Crystal & System & Functional & Permanent dipole moment [D] \\
\hline
gaseous TaCpCl4 & name: tetrachloro(cyclopentadienyl)tantalum & ωB97M-V without VV10//ωB97X-D3(BJ) & 6.00 \\